Compound, Symmetry, System, Functional, Remark, Result
Ca2Si, Fm-3m, (111) surface, r²SCAN+rVV10, -, surface energy 0.63 J m-2
ordered Cs0.5Na0.5BeP, P-3m1, -, BEEF-vdW, -, ρ_calc 3.14 g cm⁻³
S2SnTa, P63/mmc, -, r2SCAN, -, heat of formation -0.94 eV atom⁻¹
As4EuNdNi3, P4mm, -, r2SCAN, 4f levels left out, computed Eg 0.00 eV